## HOSO3 + H⁻ channel of DEA to gaseous H2SO4, parent molecule: sulfuric acid
ωB97M-V//ωB97X-D3(BJ) results
remark: not checked against measurements
Eth (thermochemical, 0 K): 3.90 eV

## the gas-phase dissociative electron attachment e⁻ + WH2F → WH2 + F⁻
PBE0-D3(BJ)//ωB97X-D3(BJ) results
remark: not checked against measurements
Eth (thermochemical, 0 K): 2.45 eV

## gas-phase dissociative ionization e⁻ + SiH2(nBu) → SiH2⁺ + nBu + 2 e⁻
B2GP-PLYP-D3(BJ)//ωB97X-D3(BJ) results
remark: not checked against measurements
Eth (thermochemical, 0 K): 11.54 eV

## dissociative electron attachment to gas-phase SnH2(C2H4) producing SnH2⁻ and C2H4
r2SCAN-D4//ωB97X-D3(BJ) results
remark: not checked against measurements
Eth (thermochemical, 0 K): -0.66 eV